rhombohedral AlMg₃Ba₂ (R3̄m, #166) by WC => density of electronic states g(E) within roughly 0.4 eV on either side of the Fermi level 0.823 states/eV per atom